Calculations on trigonal Ca1 Mg2 Sb2 (#164) (under biaxial strain of +1.5% in the (0001) plane, other dimensions fixed) with MS2 yield a total energy per atom referenced to zero strain of 4.241 meV/atom and an average in-plane stress (tensile positive) of 1.573 GPa.
Calculations on cubic platinum monosilicide (PtSi) (#198) with GGA-PBE yield a lowest ω_opt(Γ) (< 0 if imaginary) of 50.88 cm^-1.